{"formula": "ordered Hf₀.₅Zr₀.₅O₂", "sg": "Pc", "case": "ε_biax = -1.5% in the (001) plane", "xc": "PBEsol", "unit-cell edge length a [Å]": 4.957, "cell length b [Å]": 5.159, "c-axis length [Å]": 5.106, "density [g/cc]": 8.488, "average nearest-neighbor distance [Å]": 2.052, "minimum distance from O to its nearest neighbors [Å]": 2.015}
{"formula": "ScNbVMo", "sg": "Pm", "case": "[100] axis strained uniaxially by +2.25%", "xc": "PBE", "unit-cell edge length a [Å]": 2.890, "density [g/cc]": 6.890, "average nearest-neighbor distance [Å]": 2.690, "minimum distance from Sc to its nearest neighbors [Å]": 2.774, "average transverse strain [%]": -0.824}
{"formula": "TaNb2CN2", "sg": "Immm", "case": "+1.5% uniaxial strain along [010]", "xc": "PBEsol", "unit-cell edge length a [Å]": 3.111, "cell length b [Å]": 4.464, "c-axis length [Å]": 9.331, "density [g/cc]": 10.43, "average nearest-neighbor distance [Å]": 2.175, "minimum distance from C to its nearest neighbors [Å]": 2.164}
{"formula": "Ti4MoN5", "sg": "R-3m", "xc": "PBEsol", "unit-cell edge length a [Å]": 2.969, "c-axis length [Å]": 36.95, "density [g/cc]": 6.313, "average nearest-neighbor distance [Å]": 2.102}